First-principles data

Within DFT (r2SCAN), triclinic ordered Ge₀.₅SiSn₀.₅PbC₂ (space group P1) (under uniaxial strain of -1% in the [001] direction) is found to have a lowest optical phonon at the zone centre (negative if imaginary) of 89.17 cm⁻¹.

Ga2AlN3 (space group I-4m2) (+0.8% uniaxial strain along [110]) was studied in DFT (r2SCAN), where its lowest optical phonon at the zone centre (negative if imaginary) equals 175.5 cm⁻¹, its mean lattice thermal conductivity at 300 K equals 122.3 W/(m K), its lattice thermal conductivity across the c axis at 300 K equals 141.3 W/(m K) and its mean lattice thermal conductivity at 300 K with a single isotope of each element equals 134.3 W/(m K).